Computed values

HfO2 in Pca21, La on Hf's site next to Zr on Hf's site, charge 0, spin 1/2, about C1 symmetry, nucleus: Hf with 7 O at 2.03 to 2.26 Å, 4.01 Å from the atom with the most spin by PBEsol on HSE06 geometries (remark: a lower, rearranged state exists; the electron may be partly the host's own) => integrated spin magnetization in the atom's Voronoi volume 0.008 electrons
B_Si + H near the SiO2/Si(001) interface (model 3), distance from interface 1 into the Si: 7.7 Å by TASK (remark: one site in one model; shallow levels aren't counted) => thermodynamically stable charge state across the entire band gap of Si 0.00 e
pristine β-Ga2O3(010), surface Ga atom (bonded to H and 3 O; level with the adsorbate-free surface's top heavy atom) beside reacted SiH(NMe2)3 (split into C4H12N2Si (on Ga and O), H (on Ga) and C2H6N (on Ga)), surface coverage 0.73 nm⁻² by HSE06 ΔSCF on r²SCAN+rVV10 geometries (remark: its lab check passed, but had no case like this; the surface is metastable, as it has a lower form; other products may be lower) => binding energy offset of the gallium 2p3/2 photoemission peak from the substrate's own peak -1.05 eV
amorphous Ga-Zn oxide (Ga:Zn = 1:1), O atom (bonded to 2 Ga and 1 Zn; 3.20 Å from the defect) at an O vacancy (charge 0; the missing O was bonded to 2 Ga and 1 Zn; nearest metals Ga at 1.5 Å, Ga at 1.7 Å, Zn at 2.5 Å, Ga at 3.5 Å and Ga at 3.8 Å) by DFT-r2SCAN (remark: such values missed their lab check; a learned potential made the glass) => electric quadrupole coupling constant C_Q of the O-17 nucleus 4.00 MHz, η (EFG) 0.89
InAs (F-43m) with F on 3.12% of the As sites (5.6×10²⁰ cm⁻³), periodic array of neutral dopants, at the undoped r2SCAN+rVV10 lattice, site symmetry mm2, no spin-orbit coupling by DFT-r2SCAN (remark: not checked against measurements) => change in energy with doping of the lowest level arising from valence band edge splitting -0.105 eV, share of the valence-band-edge spectral weight in the lowest split level 57 %, ΔE on doping of the 2nd-lowest split VBM level -0.031 eV, spectral weight of the second-lowest sublevel of the split valence band edge 29 %
rutile TiO2 in P42/mnm, #136, V_O–Ga_Ti complex, charge +2, spin 1/2, about C1 symmetry, nucleus: Ga with 5 O at 1.84 to 2.02 Å, part of the defect, 2.02 Å from the atom with the most spin by DD-PBE0 on HSE06 geometries => ⁶⁹Ga nuclear quadrupole coupling eQV_zz/h 26.7 MHz, integrated spin magnetization in the atom's Voronoi volume -0.008 electrons
tetragonal SrTiO3, Mg_Ti–F_O complex, charge 0, spin 1/2, on the O site with 4 Sr and 2 Ti at a mean 2.49 Å, about C1 symmetry, nucleus: O with 2 Ti at 1.92 to 2.07 Å and 2 Sr at 2.62 to 2.72 Å, 2.57 Å from the atom with the most spin by r²SCAN on HSE06 geometries (remark: this charge is never the stable one; some of the distortion may be the host's own) => electric quadrupole interaction constant eQV_zz/h of O-17 -2.61 MHz, integrated spin magnetization in the atom's Voronoi volume 0.157 electrons
BaTiO3 in the perovskite structure with 1 Nd and 1 Al substituting for Ba and Ti, respectively, per 8 f.u., one quasi-random structure, cell and atomic positions fully optimized by HSE06 on r²SCAN+rVV10 geometries (remark: not checked against measurements; the frozen 4f shell biases this method) => E − 0.875 E(perovskite BaTiO3) − 0.125 E(perovskite NdAlO3) 129.7 meV per formula unit
OH* to H* + O* step over Si-terminated tetragonal WSi2(112) pre-covered by O at 14.5 per nm², supercell area of 1.24 nm² by optB88-vdW//rev-vdW-DF2 (remark: the same calculation in rev-vdW-DF2 missed its lab check on clean surfaces' barriers; the surface itself rearranges; the layer rearranges into a higher form than its reference, and a lower one may exist; the layer has a lower arrangement that the search missed; the layer rearranges into a lower form than its reference; may include a further rebuilding of the surface) => Ea from the adsorbed reactant 2.11 eV
amorphous In-Ga-Zn-O (In:Ga:Zn = 1:4:1), In atom (neighbours O at 2.04, 2.15, 2.17, 2.19, 2.22 and 2.35 Å; nearest metal Ga at 2.99 Å), pristine structure from quench run 6 by DFT-r2SCAN (remark: not checked against measurements; a learned potential made the glass) => In 1s binding energy shift without final-state effects, relative to the In average in the defect-free film -0.34 eV
GaN, Li_Ga–Fe_Ga complex, charge -2, Cs symmetry, local vibrational mode: the 7th highest of 9, in a phonon gap by DFT-r2SCAN (remark: its lab check passed, but had no case like this) => harmonic isotope shift for ⁷Li → ⁶Li substitution at the defect Li site 8.5 cm⁻¹
α-Al2O3 in R-3c, Hf on Al's site next to a vacancy of Al, charge 0, spin 1, about C1 symmetry by PBEsol on HSE06 geometries => net spin magnetization summed over all Al sites -0.01 electrons, net spin magnetization summed over all Hf sites 0.00 electrons, net spin magnetization summed over all O sites 2.01 electrons
amorphous SiO2 covered with Si-CH3 at 4.1 per 100 Å², one impact of a neutral 15 eV Ar atom, normally incident, offset 0.1 Å from the centre of the widest interatomic gap at the top, straight-line path 1.83 Å from one O 1.7 Å below the top and 1.53 Å from a second O 2.5 Å below the top, Ts = 0 K, at maximum projectile force by PBEsol on r²SCAN geometries (remark: not checked against measurements; one trajectory, not a mean; a learned potential made the glass) => potential energy change ΔE_pot from the resting slab and far-off projectile 6.78 eV
gas-phase oxidative addition Pt(CH3)2(cod) + CH3CH2I → Pt(C2H5)(CH3)2(cod)I, cod: 1,5-cyclooctadiene by PBE0-D3(BJ)//ωB97X-D3(BJ) (remark: the same calculation in ωB97M-V missed its lab check on activation energies; backside and radical paths weren't searched) => 298 K activation enthalpy for the singlet channel measured from the separated-reactant asymptote 149.3 kJ mol⁻¹
the reaction Cu(hfac)2* → Cu(CF3C(O)CC(CF3)O)(hfac)* + H* on Al-terminated θ-CuAl2(001) precovered with 2.7 C2H5 per nm², 1.83 nm² cell, hfac: hexafluoroacetylacetonate by harmonic transition-state theory on r²SCAN+rVV10//rev-vdW-DF2 (remark: the same calculation in rev-vdW-DF2 missed its lab check on clean surfaces' barriers; the surface itself rearranges; it may split as it lands; a lower path, on which other bonds change too, may exist; may be too fast, as any rise to the separated fragments isn't counted; further bonds break past the saddle) => log10(k1/s⁻¹), forward step, T = 200 °C -16.5, log10(k1/s⁻¹), forward step, T = 300 °C -11.3, log10(k1/s⁻¹), forward step, T = 400 °C -7.6
W in Im-3m, randomly placed F atoms on W sites, 3.0 per 100 lattice sites, atoms at rest, averaged over directions by PBEsol + Kubo-Greenwood (remark: spin-orbit coupling, which is left out, would probably raise it; many defects may have changed form on relaxing) => residual resistivity ρ0 40.1 uOhm cm, residual electrical resistivity normalized by defect concentration 13 μΩ cm per % of sites